First-principles data

Mn on the Al site at the Σ3 (111)[1-10] symmetric tilt grain boundary of CsCl-type RuAl, solute coverage 1.62 atoms/nm² / PBEsol + Landauer transport (remark: the same calculation in r2SCAN missed its lab check on pure metals' clean boundaries; the solute hardly binds there; the solute's site lies off the boundary plane; what a magnetic solute adds depends strongly on the functional; may not be converged) / specific resistance added to the clean boundary's 0.060 fΩ m² / specific resistance 1.56 fΩ m² / mean electron reflection probability 68.4 % / Landauer conductance per area 0.4384 ×10¹⁵ S/m²
bare AlN(10-10), band of the Mo-O stretch of O bonded to Al and Mo (mixed with the Al-O stretch of O bonded to Al and Mo; one mode per cell) at the reacting site after the step MoO2Cl2 → MoO2Cl* + Cl*, 0.9 nm² supercell / rev-vdW-DF2 (remark: not checked against measurements; the product may have lower forms) / infrared intensity (per cell, field normal to the surface) 0.5 km/mol
clean Si(001)-2×1, gain peak (mostly the symmetric Ge-H stretch of GeH3 bonded to Ge) in the infrared difference spectrum (after less before, reacting groups only, field normal to the surface, 20 cm-1 line width) of the step GeH4(g) → GeH3* + H* (at neighbouring atoms of two dimers in one row (bare Si and bare Ge)), 2.4 nm² cell / r2SCAN+rVV10 (remark: the product may have lower forms) / harmonic wavenumber 2137 cm-1
monoclinic Al7BN8 in Cm, no. 8, tin substituting for boron, chemically ordered alloy / r2SCAN / Bader charge of the Sn atom (defect charge +1) 2.07 e / Bader charge of the Sn atom (defect charge -1) 1.05 e
amorphous In-Zn oxide (In:Zn = 1:5), In atom (neighbours O at 2.04, 2.09, 2.11, 2.26 and 2.28 Å; nearest metal Zn at 3.05 Å; 4.78 Å from the defect) at an O vacancy holding two H (charge +1; as two H on metals; the missing O was bonded to 4 Zn; nearest metals Zn at 1.8 Å, Zn at 1.9 Å, Zn at 2.3 Å, Zn at 2.4 Å and Zn at 3.1 Å) / r2SCAN (remark: a learned potential made the glass; the structure isn't a minimum in HSE06; this method's Ga and In couplings were 30 to 70% too small in two measured radicals; the isotropic part lacks core polarization; this form is never the stable one in HSE06) / isotropic ¹¹⁵In hyperfine coupling -44.7 MHz / principal ¹¹⁵In hyperfine value (smallest in size) -42.8 MHz / principal ¹¹⁵In hyperfine value (middle in size) -45.3 MHz / principal ¹¹⁵In hyperfine value (largest in size) -46.1 MHz
the gas-phase dissociative ionization e⁻ + Se(vinyl)Cl → SeCl⁺ + C2H3 + 2 e⁻ / PBE0-D3(BJ)//ωB97X-D3(BJ) (remark: not checked against measurements) / thermochemical threshold energy at 0 K 12.30 eV
a single Pt adatom on two layers of pseudomorphic Pt on Ru(0001) / r2SCAN+rVV10 (remark: not checked against measurements; the added element's arrangement is assumed) / hopping diffusion barrier in the easiest direction 0.269 eV
a regular Si-Si bond near the interface of SiO2 on relaxed Si0.25Ge0.75(001), 0.7 Å into the Si0.25Ge0.75 from interface 2, total charge 0, reaction: Si-Si + H2 → Si-H + H-Si / HISS (remark: one path at one site in one model; a route with other bond changes is lower; not checked against measurements) / forward barrier 1.84 eV / reverse barrier 2.23 eV
m-HfO2(010) between two W(110) contacts (5.6 extra O/nm²), O atom (bonded to 4 Hf at 2.12 to 2.39 Å; 3.5 Å from the defect's centre; 4.1 Å into the monoclinic HfO2(010) from the electrode's outer plane) at N on O's site (1.7 Å into the monoclinic HfO2(010) from the electrode's outer plane) in a stack / LAK ΔSCF on r2SCAN geometries (remark: atoms' shifts narrowly missed their lab check; one small model of the interface) / core-level O 1s binding-energy shift (relative to the same atom without the defect) -0.11 eV
Ge(100) slab with Br surface coverage of 3.1 atoms per square nanometre, built from the bare p(2×2) surface with buckled dimers, reaction Br(g) → Br(surface), surface unit cell of 1.28 nm² / rev-vdW-DF2//r2SCAN+rVV10 (remark: r2SCAN+rVV10 missed its lab check on metals) / mean reaction energy (from zero up to this coverage) -3.00 eV
otherwise H-passivated 4H-SiC(0001) surface with bilayer-high steps, reaction Cl* + H* → HCl(g) (recombinative desorption) at an atom of a step's edge and a top atom bonded to it (C-Cl and Si-H), surface cell area 2.62 nm² / HSE06-D3(BJ)//r2SCAN+rVV10 with a ωB97M-V cluster correction (remark: r2SCAN+rVV10 missed its lab check on barriers; a higher saddle may lie on the way; a lower path may exist; other bonds change too; the saddle covers only part of the step; the surface rearranged as it relaxed) / overall barrier (largest rise from any state to a later one, desorption included) 4.13 eV
reaction of Al(CH3)* with H* forming Al* and CH4* on Al/Co-terminated CoAl(110) / harmonic transition-state theory on RPBE//rev-vdW-DF2 (remark: a lower path, on which other bonds change too, may exist) / log10 of the forward rate constant in s⁻¹ (200 °C, per site at unit coverages) -10.1 / log10 of the forward rate constant in s⁻¹ (300 °C, per site at unit coverages) -6.2 / log10 of the forward rate constant in s⁻¹ (400 °C, per site at unit coverages) -3.4 / log10 of the backward rate constant in s⁻¹ (300 °C, per site at unit coverages) 1.5
O-site F dopant in a-Ga2O3 / HSE06 (relaxed in HSE06) (remark: a learned potential made the glass; not checked against measurements) / standard deviation over sites of the reaction energy of filling the O vacancy (from ½F2, charge 0 when empty and +1 when filled, Fermi level at the conduction band minimum) 0.31 eV / standard deviation over sites of the reaction energy of filling the O vacancy (from ½F2, charge +2 when empty and +1 when filled, Fermi level at the conduction band minimum) 0.60 eV
alpha-aluminum(III) oxide in R-3c, no. 167, interstitial lithium atom, defect charge of +1 / PBEsol / distance from Li to O (the 6 nearest O) 1.94 Å / stretching force constant between Li and O (the 6 nearest O) 1.2 eV/Å² / distance from Li to Al (the 2 nearest Al) 2.15 Å / stretching force constant between Li and Al (the 2 nearest Al) 6.6 eV/Å²
hydroxylated low-quartz SiO2(0001) with 9.7 geminal Si-OH per nm², etch step (*O)2Si(OH)2 + HF(g) → (*O)SiF(OH)2 + *OH (HF breaking the Si-O back bond), surface unit cell of 1.44 nm² / ωB97M-V//r2SCAN+rVV10 (remark: r2SCAN+rVV10 missed its lab check on barriers) / activation barrier (from the adsorbed state) 1.59 eV / transition-state energy (relative to the separated reactants) 1.13 eV / reverse barrier 1.07 eV
HI on Al-terminated θ-CuAl2(001) / rev-vdW-DF2 (remark: this method missed its lab check on binding energies; some starts fell apart, so it may be short-lived) / harmonic free energy of adsorption at 10 Pa (200 °C) 0.71 eV / harmonic free energy of adsorption at 10 Pa (300 °C) 0.92 eV / harmonic free energy of adsorption at 10 Pa (400 °C) 1.13 eV
Hf-doped β-Ga2O3 (C2/m, 2.5% of Ga sites substituted, 9.5×10²⁰ cm⁻³), periodic neutral impurity centers, 6 O in the first coordination shell, pristine r2SCAN lattice vectors, non-SOC calculation / HSE06 on r2SCAN geometries (remark: not checked against measurements) / shift of the valence band edge on doping (aligned at the host's cores) -0.038 eV / spectral weight kept by the valence band edge 96 % / share of the valence band edge on Hf 0.0 % / shift of the conduction band edge on doping (aligned at the host's cores) -0.069 eV / spectral weight kept by the conduction band edge 99 % / share of the conduction band edge on Hf 0.7 %
t-ZrO2:Y (P42/nmc) with 12.5% Y on the cation sublattice and 3.12% charge-compensating V_O on the O sublattice, in-plane lattice fixed to the polar phase's (111) plane at 0% biaxial strain, most stable orientation of this phase, one Zr28Y4O62 special quasirandom structure / HSE06 on r2SCAN+rVV10 geometries (remark: not checked against measurements; the tetragonal cell is distorted, and is tetragonal only on average) / computed band gap (counting any defect levels) 5.51 eV
O on Se's site in free-standing monolayer WSe2 (2H) under 2% biaxial tension / rev-vdW-DF2 / most stable charge with Fermi level in mid gap 0.00 e
thermally driven ALD of Rh on Rh(111) with (1,5-cyclooctadiene)(2,4-pentanedionato)rhodium followed by H2, doses: 10 Pa for 2 s then 100 Pa for 10 s, with 5 s purges, acac: acetylacetonate, cod: 1,5-cyclooctadiene / a mean-field microkinetic model on optB88-vdW//rev-vdW-DF2 (worse than guessing on published processes) (remark: this model missed its lab check; the model has no sink for the precursor's carbon, so any that stays limits growth) / lowest temperature of the ALD window (scanned from 50 to 400 °C) 400 °C
O2_i molecule in a-In-Ga-Zn-O at an In:Ga:Zn atomic ratio of 1:2:1, at a site beside a void where it rests at charge 0 as a triplet O2 molecule, with O bonded to In at 2.59 Å, and O bonded to In at 2.45 Å / HISS (remark: a learned potential made the glass; not checked against measurements, and a related check on crystals missed; one site in one model; includes a lasting rearrangement of the glass) / effective correlation energy U 0.92 eV
rhombohedral Ga3Au6Sr2 in R-3c, no. 167, r²SCAN geometry / HSE06 / product ρλ of resistivity and mean free path (constant mean free path, along a) 25.8 ×10⁻¹⁶ Ω m² / product ρλ of resistivity and mean free path (constant mean free path, along c) 33.2 ×10⁻¹⁶ Ω m² / product ρλ of resistivity and mean free path (constant mean free path, from the conductivity's mean over directions) 27.9 ×10⁻¹⁶ Ω m²
FE o-phase HfO2 (Pca2_1) containing clusters of adjacent substitutional Y atoms (12.5% of cations) and compensating O vacancies (3.12% of O sites), fully relaxed Hf28Y4O62 supercell, single-domain, x_1 along the long axis and x_3 along P, with P referenced to fluorite / r2SCAN (remark: not checked against measurements) / piezoelectric constant d31 3.8 pm/V / piezoelectric constant d32 -5.5 pm/V / piezoelectric constant d15 3.4 pm/V / piezoelectric constant d24 11.2 pm/V
a 3-atom Ta cluster on bare InP(110), lowest form found, including any reaction with the surface / PBEsol (remark: the same calculation in r2SCAN+rVV10 missed its lab check; may include a change of the surface itself; an atom lies within the surface; it reacts with the surface, and a lower structure may well be missing) / binding energy per atom against isolated adatoms (positive if bound) 1.74 eV / energy per atom relative to the bulk metal 0.76 eV / binding energy per atom against free atoms (positive if bound) 8.17 eV
gaseous CF3OH, name: trifluoromethanol / binary-encounter-Bethe (BEB) theory on Hartree-Fock orbitals with an ωB97M-V threshold (remark: not checked against measurements) / total electron-impact ionization cross section at 200 eV 5.43 Å² / total electron-impact ionization cross section at 500 eV 3.67 Å² / total electron-impact ionization cross section at 1000 eV 2.36 Å²
clean Cu(111) surface, reaction [C5H4N]* + Hf(NEtMe)4 → NEtMe* + [C5H4N]Hf(NEtMe)3* (Hf(NEtMe)4 = tetrakis(ethylmethylamido)hafnium) at a full inhibitor layer of pyridine (bound by pyridine → C5H4N* + ½ H2; 4.7 per nm²), less one molecule per cell,, 10 Pa gas pressure, 1.48 nm² cell / transition-state theory on r2SCAN+rVV10 (remark: not checked against measurements; a surface atom is drawn up, over an unknown barrier; from a constrained structure, not a true saddle; with estimated vibrations) / log10 of the prefactor of the reaction from the adsorbed state in s⁻¹ (250 °C) 12.4 / log10 of the rate constant of the reaction from the adsorbed state in s⁻¹ (250 °C) -17.0
(Al, W) co-doped monoclinic Hf0.5Zr0.5O2 (P21/c) with 12.5% Al and 6.25% W on the cation sites, zero stress, one Hf13Zr13Al4W2O64 special quasirandom structure (SQS) / r2SCAN+rVV10 / effective coordination number of Al 5.0 / mean bond length of Al 1.907 Å / effective coordination number of Hf 6.5 / mean bond length of Hf 2.116 Å / effective coordination number of Zr 6.4 / mean bond length of Zr 2.120 Å
baddeleyite-type hafnium(IV) oxide, ruthenium substituting for hafnium, charge 0, spin 1, about C1 symmetry, nucleus: O with 1 Ru at 1.95 Å and 2 Hf at 2.07 to 2.09 Å, 1.95 Å from the atom with the most spin / HSE06 / isotropic ¹⁷O hyperfine coupling a -2.08 MHz / axial ¹⁷O hyperfine coupling b (A∥ = a + 2b) -4.73 MHz / quadrupole coupling eQVzz/h of ¹⁷O -4.89 MHz / field-gradient asymmetry η 0.58 / net spin on the atom (in its Voronoi cell) 0.036 electrons / net p spin on the atom (in its PAW sphere) 0.020 electrons
gas-phase reaction CoCp2 → Co + [CH]1[CH][CH][CH]([CH]2[CH][CH][CH][CH]2)[CH]1 / CCSD(T)//PBE0-D3(BJ) (remark: not checked against measurements; a large T1 diagnostic; a ground state's spin is unsure) / reaction enthalpy at 298 K 465.8 kJ/mol
non-crystalline InGaZnO4, reaction Ga-O + H2 → Ga-H + H-O of one molecule with one Ga-O bond, at one 1.84 Å bond picked for a low product, with the attacked Ga bonded to 4 O, and the leaving O to 2 Ga and 1 Zn at angles of 89° and 96° to the bond, with the molecule beside it, before it reacts / r2SCAN+rVV10 (remark: a learned potential made the glass) / distance from the attacked Ga to the leaving O 1.89 Å / distance from the attacked Ga to the molecule's attacking H 2.13 Å / distance from the molecule's attacking H to the transferred H 0.76 Å / distance from the leaving O to the transferred H 2.19 Å
amorphous In-Ga-O with In:Ga = 3:1, O atom (bonded to 4 In; 3.56 Å from the defect) at an O vacancy (charge +2; the missing O was bonded to 3 In; nearest metals In at 2.2 Å, In at 2.3 Å, In at 2.3 Å, In at 3.6 Å and In at 3.6 Å) / r2SCAN (remark: such values missed their lab check; a learned potential made the glass) / quadrupole coupling C_Q of ¹⁷O -2.71 MHz / field-gradient asymmetry η 0.31
bare Ru(0001) versus amorphous HfO2 with 6.7 OH per nm², initial uptake of HfCl4 after the inhibitor 3-hexyne (100 Pa; a layer with a one-molecule gap in each cell wherever it stays), precursor at 10 Pa / transition-state theory on rev-vdW-DF2//r2SCAN+rVV10 (no better than guessing on published processes) (remark: this method missed its lab check on sticking probabilities; first steps on ideal surfaces, not a film's selectivity; one patch of a glass that a learned potential made; the limits are for a further step that takes 1 s or no time; this approach missed its lab check on selectivity; uptake on HfO2 may be too high; uptake on Ru(0001) is rough) / lower limit of log10 of the uptake rate on Ru(0001) over that on HfO2 (150 °C) -6.3 / lower limit of log10 of the uptake rate on Ru(0001) over that on HfO2 (250 °C) -8.3 / lower limit of log10 of the uptake rate on Ru(0001) over that on HfO2 (350 °C) -9.7 / upper limit of log10 of the uptake rate on Ru(0001) over that on HfO2 (150 °C) -5.2 / upper limit of log10 of the uptake rate on Ru(0001) over that on HfO2 (250 °C) -4.9 / upper limit of log10 of the uptake rate on Ru(0001) over that on HfO2 (350 °C) -4.7